We ran HSE06 ΔSCF on r²SCAN+rVV10 geometries on a C atom (in a molecule with no bond to the surface; bonded to 3 H and N; one of 4 alike) of intact adsorbed Mo(NtBu)2(NMe2)2 on α-cristobalite SiO2(101) with 4.9 single silanols per nm² (coverage 0.61 per nm²) (remark: its lab check passed, but had no case like this) and found that its BE(C 1s) relative to E_vac of the surface prior to adsorption (single-line experimental calibration) is 291.27 eV.